ordered SrAu5Al0.5Ga0.5 (No. 115); SevenNet-0 (machine-learned potential); mean atomic volume: 20.5 A^3/atom
Ti2GeN (No. 166); LDA; DOS near EF (about ±0.2 eV): 0.650 states/eV per atom; mean Fermi velocity ⟨vF⟩: 3.888 10⁵ m/s